First-principles data

the RPA on a reaction (on r2SCAN's orbitals) gives TaIr2Zn (I4/mmm) a RPA energy release (−ΔE) for the N₂ uptake reaction of 2.98 eV per molecule. the RPA on a reaction (on r2SCAN's orbitals) gives YNiIn₂ (Cmcm, No. 63) a RPA energy release (−ΔE) for the N₂ uptake reaction of 4.89 eV per molecule.